Calculated properties

Formula	Theory	Remark	Result
GaAs containing 10^18.2 Zn atoms/cm³, grown at 400 °C and anion richness 0.6 (0 = anion-poor, 1 = anion-rich)	VASP (PBEsol with hybrid band edges)	-	base-10 logarithm of the hole concentration per cm³ 18.16; acceptor binding energy 0.0223 eV; log₁₀ of the charge carried by compensating defects in e per cm³ 12.57; chemical-potential supersaturation -0.215 eV
BAs doped to 10^19.3 cm⁻³ with beryllium, grown at 750 °C in 10^−2 bar of hydrogen with the anion chemical potential a fraction 1 of the way from the anion-poor to the anion-rich limit, and subsequently annealed at 750 °C	HSE (25% exact exchange, 33% in cubic BN) defect energies in mass action	-	base-10 logarithm of the hole concentration per cm³ 19.30; chemical-potential supersaturation 0.326 eV
CuScO2 doped to 10^19.85 cm⁻³ with magnesium and grown in a hydrogen ambient (10^0 bar, 835 °C, anion share 1, copper share 0)	VASP (PBEsol with hybrid band edges)	hydrogen from H2 or its compound with the anion, whichever gives it the lower chemical potential	base-10 logarithm of the hole concentration per cm³ 16.36; chemical-potential supersaturation -0.289 eV
Si with 18% Ge, doped with 10^19.18 cm⁻³ Ga, grown at 800 °C	VASP (PBEsol with hybrid band edges)	-	base-10 logarithm of the hole concentration per cm³ 19.18; log10 of the solubility limit in cm⁻³ 19.54; chemical-potential supersaturation -0.154 eV
400 °C-annealed CdTe with a ZnTe content of 50% and phosphorus doping of 10^18.13 cm⁻³ (growth conditions: 750 °C, anion share 0.15, 10^0 bar hydrogen)	VASP (PBEsol with hybrid band edges)	-	base-10 logarithm of the hole concentration per cm³ 17.91; acceptor binding energy 0.0472 eV; log₁₀ of the charge carried by compensating defects in e per cm³ 17.28; chemical-potential supersaturation -0.160 eV
GaSb doped to 10^19.7 cm⁻³ with germanium, grown at 550 °C in 10^−2.5 bar of hydrogen with the anion chemical potential a fraction 0.22 of the way from the anion-poor to the anion-rich limit, and subsequently annealed at 375 °C	our DFT code (r²SCAN)	-	base-10 logarithm of the hole concentration per cm³ 19.71; log₁₀ of the charge carried by compensating defects in e per cm³ 14.14; log10 of the solubility limit in cm⁻³ 20.51; chemical-potential supersaturation -0.419 eV
CuI containing 10^18.3 Li atoms/cm³, grown at 350 °C and anion richness 0.6 (0 = anion-poor, 1 = anion-rich)	VASP (PBEsol with hybrid band edges)	-	base-10 logarithm of the hole concentration per cm³ 18.92; log₁₀ of the charge carried by compensating defects in e per cm³ 18.26
WSe2 doped to 10^20.5 cm⁻³ with niobium, grown at 1100 °C in 10^−1.5 bar of hydrogen with the anion chemical potential a fraction 0.8 of the way from the anion-poor to the anion-rich limit, and subsequently annealed at 475 °C	our DFT code (r²SCAN)	-	base-10 logarithm of the hole concentration per cm³ 20.50; acceptor binding energy 0.0823 eV; log10 of the solubility limit in cm⁻³ 21.03; chemical-potential supersaturation -0.348 eV
CuGaS2:Zn,Ag with 47% CuGaSe2 ([Zn] = 10^20.7 cm⁻³, [Ag] = 10^20.7 cm⁻³, T_growth = 950 °C, anion share 1, Cu share 1)	VASP (PBEsol with hybrid band edges)	-	base-10 logarithm of the hole concentration per cm³ 18.23; chemical-potential supersaturation -0.198 eV
GaAs containing 10^19.2 Zn atoms/cm³, grown at 800 °C and anion richness 0.94 (0 = anion-poor, 1 = anion-rich)	HSE (33% exact exchange) defect energies in mass action	-	base-10 logarithm of the hole concentration per cm³ 19.16; log10 of the solubility limit in cm⁻³ 19.60; chemical-potential supersaturation -0.167 eV
crystal of silicon grown at 750 °C with boron impurities at a density of 10^20.3 cm⁻³	VASP (PBEsol with hybrid band edges)	-	base-10 logarithm of the hole concentration per cm³ 20.30; log₁₀ of the charge carried by compensating defects in e per cm³ 13.47; log10 of the solubility limit in cm⁻³ 18.93; chemical-potential supersaturation 0.582 eV
ZnTe, doped with 10^18.2 cm⁻³ As, grown at 500 °C with anion share 0.51 and 10^−1 bar of hydrogen, annealed at 250 °C	HSE (33% exact exchange) defect energies in mass action	-	base-10 logarithm of the hole concentration per cm³ 18.03
GaP containing 10^18.8 Be atoms/cm³, grown at 900 °C and anion richness 0.6 (0 = anion-poor, 1 = anion-rich)	VASP (PBEsol)	-	base-10 logarithm of the hole concentration per cm³ 18.80; log10 of the solubility limit in cm⁻³ 20.15; chemical-potential supersaturation -0.638 eV
ZnTe–CdTe alloy (10% CdTe) doped with As to 10^18.2 cm⁻³ and grown at 800 °C at anion share 0.4	our DFT code (r²SCAN)	-	base-10 logarithm of the hole concentration per cm³ 18.11; chemical-potential supersaturation -0.797 eV
InAs–GaAs alloy (6% GaAs) doped with Zn to 10^19.39 cm⁻³ and grown at 900 °C at anion share 0.53	HSE (33% exact exchange) defect energies in mass action	-	base-10 logarithm of the hole concentration per cm³ 19.34; log₁₀ of the charge carried by compensating defects in e per cm³ 18.16; log10 of the solubility limit in cm⁻³ 20.42; chemical-potential supersaturation -0.227 eV
CuGaSe2 containing 10^20.2 P atoms/cm³, grown at 950 °C, anion richness 0 (0 = anion-poor, 1 = anion-rich) and copper share 0.4	our DFT code (r²SCAN)	-	base-10 logarithm of the hole concentration per cm³ 20.54; acceptor binding energy 0.0408 eV; chemical-potential supersaturation 0.103 eV